InGaZnO4 in the amorphous state, O atom (of a hydroxyl; neighbours Ga at 2.02 Å (which has 6 O), In at 2.23 Å (5 O), In at 2.48 Å (5 O); H at 0.981 Å; 0.98 Å from the defect) at interstitial H (charge +1; as a hydroxyl; nearest metals In at 2.3 Å, Ga at 2.4 Å, In at 2.5 Å, Ga at 2.6 Å and Ga at 2.9 Å); HSE06 on r2SCAN geometries (remark: such values missed their lab check; a learned potential made the glass); quadrupole coupling C_Q of ¹⁷O -4.78 MHz; field-gradient asymmetry η 0.28